Calculations on the Sn(100)/HfO₂(210) (polar orthorhombic hafnia structure) interface with r2SCAN+rVV10 (remark: this method failed a lab check: a work of adhesion's change between two substrates) yield a work of separation of 0.75 J/m², a work of adhesion (at most twice the metal's surface energy) of 0.75 J/m² and a contact angle of 75 degrees. Calculations on an Ir(111) (Fm3̄m)/IrO₂(101) (P4₂/mnm) junction with r2SCAN+rVV10 yield a work of separation of 3.18 J/m², a shortest distance across of 1.99 Å and a contact potential of 0.26 eV.